DFT results

At the optB88-vdW level, a two-dimensional crystal of MoSSe shows an average two-dimensional elastic modulus E2D of 112.0 N/m.